Computed values

PET-OMAD-S (machine-learned potential) run on Li2Sn2C3 (space group R3m), +1.6% biaxial strain in the (0001) plane finished: E_strained − E_unstrained = 4.571 meV/atom, half-trace of the in-plane stress tensor (compression negative) = 3.237 GPa
AM05 run on lead monoxide (PbO), 2D form, under an in-plane biaxial strain of +0.5% finished: E_strained − E_unstrained = 0.331 meV/atom, mean in-plane 2D stress (positive = tensile) = 0.253 N/m
optB88-vdW run on rhombohedral SnCdTe₂ (space group R3m, No. 160), strained +1.5% in shear between [11̄00] and [112̄0] finished: E_strained − E_unstrained = 0.285 meV/atom, shear component of the stress tensor = 0.167 GPa
PBE run on lanthanum tritelluride (LaTe₃), 2D form, under an in-plane biaxial strain of -0.5% finished: E_strained − E_unstrained = 0.517 meV/atom, mean in-plane 2D stress (positive = tensile) = -0.866 N/m
SevenNet-l3i5 (machine-learned potential) run on Ba2TaSnO6 (space group P4/mmm), +1.2% biaxial strain in the (001) plane finished: E_strained − E_unstrained = 3.648 meV/atom, half-trace of the in-plane stress tensor (compression negative) = 3.221 GPa
PBEsol run on monoclinic ordered InP₀.₂₅Sb₀.₇₅ (space group Cm, No. 8), ε_biax = +0.8% in the (010) plane finished: E_strained − E_unstrained = 1.154 meV/atom, half-trace of the in-plane stress tensor (compression negative) = 0.722 GPa
PET-OMAD-S (machine-learned potential) run on InGaAlN3 (space group Cc), +1.6% uniaxial strain along [010] finished: E_strained − E_unstrained = 2.251 meV/atom, stress along the uniaxial loading direction (positive for tension) = 3.658 GPa
PET-OMat-S (machine-learned potential) run on monoclinic ordered Mg₀.₅Hg₁.₅GeSe₄ (space group C2, No. 5), ε_biax = +0.8% in the (001) plane finished: E_strained − E_unstrained = 0.715 meV/atom, half-trace of the in-plane stress tensor (compression negative) = 0.482 GPa
r2SCAN run on hexagonal lanthanum(III) oxide, ε_biax = -1.5% in the (0001) plane finished: E_strained − E_unstrained = 5.569 meV/atom, half-trace of the in-plane stress tensor (compression negative) = -3.691 GPa
PET-MAD-S 1.6 (machine-learned potential) run on Ti2NbCo9 (space group Cmmm), +3.6% uniaxial strain along [100], other dimensions held finished: E_strained − E_unstrained = 16.61 meV/atom, stress along the uniaxial loading direction (positive for tension) = 12.46 GPa
PET-MAD-S 1.6 (machine-learned potential) run on rhombohedral PbCdSeTe (space group R3m, No. 160), ε_biax = -1% in the (0001) plane finished: E_strained − E_unstrained = 1.437 meV/atom, half-trace of the in-plane stress tensor (compression negative) = -0.786 GPa
PET-OMAD-S (machine-learned potential) run on WO3 (space group Pm-3m), -3% uniaxial strain along [110], other dimensions held finished: E_strained − E_unstrained = 15.80 meV/atom, stress along the uniaxial loading direction (positive for tension) = -12.51 GPa
PBEsol run on cubic Cu₄OS (space group P4̄3m, No. 215), -2% strain applied along the [111] axis finished: E_strained − E_unstrained = 0.010 meV/atom, stress along the uniaxial loading direction (positive for tension) = -0.024 GPa
PBEsol run on cubic cesium hexabromoselenate(IV) (Cs₂SeBr₆) (space group Fm3̄m, No. 225), -2.4% strain applied along the [111] axis finished: E_strained − E_unstrained = 1.372 meV/atom, stress along the uniaxial loading direction (positive for tension) = -0.526 GPa
rigid-ion Morse (force field) run on monoclinic Sc₃AlO₆ (space group Cm, No. 8), -0.8% strain applied along the [010] axis finished: E_strained − E_unstrained = 0.575 meV/atom, stress along the uniaxial loading direction (positive for tension) = -2.038 GPa
CHGNet 0.3.0 (machine-learned potential) run on orthorhombic Pb₂SnTiO₆ (space group Pmm2, No. 25), strained +6.75% in shear between [100] and [001] finished: E_strained − E_unstrained = 4.269 meV/atom, shear component of the stress tensor = 1.121 GPa